With PBEsol, we obtain for LuVN2 in P63/mmc (on the lattice of LuNbN2) a lowest optical phonon at the zone centre (negative if imaginary) of 64.43 cm⁻¹.
Calculations on AgZn$_5$ in P4/mmm (in the Au$_5$Ag lattice) with r2SCAN yield a density of states within about 0.2 eV of the Fermi level of 0.328 states/eV per atom, a Drude plasma energy (mean over directions) of 9.739 eV, a Drude plasma energy (in the basal plane) of 10.04 eV, a Drude plasma energy (along c) of 9.112 eV, a resistivity times mean free path, ρλ (mean over directions) of 7.557 10⁻¹⁶ Ω m² and a resistivity times mean free path, ρλ (in the basal plane) of 7.102 10⁻¹⁶ Ω m².
With LDA, we obtain for elpasolite-type NaK2GaF6 in Fm-3m a highest zone-centre vibration of the computed cell of 573.5 cm⁻¹.
With r2SCAN, we obtain for SnGe in P$\bar{3}$m1 ((0001)-plane biaxial strain: +1.6%) a density of states within about 0.2 eV of the Fermi level of 0.168 states/eV per atom, a mean Fermi velocity of 4.182 10⁵ m/s, an energy relative to the unstrained cell of 4.301 meV/atom and a mean in-plane stress, positive in tension of 1.577 GPa.
Calculations on Sn$_5$C$_2$Ge$_3$ in R3m (pressure: 4 GPa) with r2SCAN (remark: without LO-TO splitting) yield a highest zone-center phonon frequency of 573 cm⁻¹.
Calculations on Ga$_2$PdRh$_3$ in P2/m with PBEsol yield a volume of 14 Å³ per atom.
Calculations on SrCaAuZn in Amm2 with r2SCAN yield a resistivity at 300 K of 23 μΩ cm.
Calculations on AgCuAl2S4 in I-42m with HISS yield a bulk modulus of 79 GPa.
Calculations on Sn2Pb3S3Se2 in R-3m with PET-MAD-S 1.6 (machine-learned potential) yield a volume of 27 Å³ per atom.
With r2SCAN, we obtain for CdPb$_4$Se$_5$ in R$\bar{3}$m a formation energy of -0.7 eV per atom.
With rVV10, we obtain for Mn5SbTe2 in I4/mmm a volume of 19 Å³ per atom.
With PET-MAD-S 1.6 (machine-learned potential), we obtain for Ti2Ru3RhAl2 in I-4m2 (remark: without LO-TO splitting) a highest zone-center phonon frequency of 366 cm⁻¹.
Calculations on Hg$_2$Cd$_4$STe$_5$ in P3m1 ((0001)-plane biaxial strain: -2%) with M08-HX yield a theoretical band gap of 2.4 eV.
With PBEsol, we obtain for Zn$_{10}$AuPd in C2/m (remark: without LO-TO splitting) a highest zone-center phonon frequency of 210 cm⁻¹.
Calculations on TaZr$_2$Si$_2$ in P4/mbm with HSE06 yield a theoretical band gap of 0.0 eV.
Calculations on Au$_4$SrBa in Immm with LDA yield a density of states within about 0.2 eV of the Fermi level of 0.309 states/eV per atom.
Calculations on Cd$_2$MgS$_3$ in Immm with PBEsol yield a formation energy of -0.9 eV per atom.
Calculations on BiNiLa in P6$_3$/mmc (in the LaNiSb lattice) with WC yield a density of states within about 0.2 eV of the Fermi level of 0.533 states/eV per atom and a largest spin moment on one atom of 0.000 μB.
With r2SCAN, we obtain for PtNa$_2$Se$_2$ in Cmc2$_1$ (uniaxial strain ε = -1.2% along [010]) a lowest optical phonon at the zone centre (negative if imaginary) of 21.85 cm⁻¹.
Calculations on RhV in Cmmm ((100)-plane biaxial strain: +1.5%) with r2SCAN (remark: without LO-TO splitting) yield a highest zone-center phonon frequency of 330 cm⁻¹.
With SG4, we obtain for Al$_3$B$_3$As$_4$Sb$_2$ in P3m1 (+1.5% (0001) biaxial strain, out-of-plane dimension fixed) a theoretical band gap of 0.0 eV.
Calculations on Li$_2$KCsO$_2$ in Cm (in the CsKIn$_2$O$_2$ lattice) with r²SCAN+D3(BJ) yield a theoretical band gap of 1.4 eV.
With vdW-DF-cx, we obtain for LiVCoAl in F-43m (+2.4% biaxial strain in the (001) plane, other dimensions held) a theoretical band gap of 0.2 eV.
With HISS, we obtain for Nb$_2$HfO$_4$ in I4$_1$/amd a theoretical band gap of 0.0 eV.